* Gd₇Cu₁₆AuO₃₂ in P1: r²SCAN+U volumetric mass density 7.54 g/cm^3, energy relative to the most stable decomposition products 36 meV atom⁻¹
* ScAs₂I₉ in P1: r²SCAN+rVV10 volumetric mass density 4.95 g/cm^3, energy relative to the most stable decomposition products 2 meV atom⁻¹, E_coh 2.56 eV per atom
* FePd in P4/nmm: r2SCAN meta-GGA volumetric mass density 9.82 g/cm^3, energy relative to the most stable decomposition products 9 meV atom⁻¹, E_coh 4.50 eV per atom, DOS(EF) 0.61 per eV per atom
* Zr2Si in I4/mcm: r2SCAN meta-GGA volumetric mass density 6.01 g/cm^3, energy relative to the most stable decomposition products -46 meV atom⁻¹, E_coh 6.17 eV per atom, DOS(EF) 0.44 per eV per atom [experiment: density 5.99 g/cm³]
* Ba₂₀OTe₁₉ in Cc: r²SCAN+rVV10 volumetric mass density 5.03 g/cm^3, energy relative to the most stable decomposition products 35 meV atom⁻¹, E_coh 4.49 eV per atom
* V3Au in P4/nmm: r2SCAN meta-GGA volumetric mass density 9.95 g/cm^3, E_coh 4.44 eV per atom, DOS(EF) 0.875 per eV per atom
* RbSn₂As₂ in C2/m: r²SCAN+rVV10 volumetric mass density 5.36 g/cm^3, energy relative to the most stable decomposition products 28 meV atom⁻¹, E_coh 3.13 eV per atom, DOS(EF) 0.16 per eV per atom
* In₆AlAs₇ in R3: r²SCAN+rVV10 volumetric mass density 5.40 g/cm^3, energy relative to the most stable decomposition products 2 meV atom⁻¹, E_coh 3.32 eV per atom
* BaGdB₄C₄ in P4/mbm: r2SCAN meta-GGA volumetric mass density 5.41 g/cm^3, energy relative to the most stable decomposition products -25 meV atom⁻¹, E_coh 6.58 eV per atom, DOS(EF) 0.11 per eV per atom
* TlSi18As6 in P-31m: r2SCAN meta-GGA volumetric mass density 3.28 g/cm^3, energy relative to the most stable decomposition products 44 meV atom⁻¹, E_coh 4.15 eV per atom, DOS(EF) 0.22 per eV per atom
* LiCuAl2O4 in P-3m1: r2SCAN meta-GGA volumetric mass density 4.38 g/cm^3, energy relative to the most stable decomposition products 2 meV atom⁻¹, E_coh 5.63 eV per atom
* Mn4Al3Sn in P4/nmm: r2SCAN meta-GGA volumetric mass density 5.45 g/cm^3, energy relative to the most stable decomposition products 166 meV atom⁻¹, E_coh 3.46 eV per atom, DOS(EF) 0.65 per eV per atom